LAK on r²SCAN geometries gives MgZnO2(Pmc21):Nb_Mg 12.5%, 2.6×10²¹ cm⁻³ (non-SOC calculation, ordered alloy host at its undoped r2SCAN lattice constants, periodic neutral impurity array) (remark: not checked against measurements) a mean energy of the 2nd-lowest spin-majority Nb d-like level in the CB above the VB edge of 5.64 eV, a bottom of the second-lowest majority-spin Nb d level in the conduction band above the valence band edge of 5.15 eV, a top of the second-lowest majority-spin Nb d level in the conduction band above the valence band edge of 7.45 eV, an occupancy of the second-lowest spin-majority Nb d band inside the conduction band of 0.0 % and a percentage of the second-lowest majority-spin Nb d level in the conduction band residing on the Nb atom of 56 %.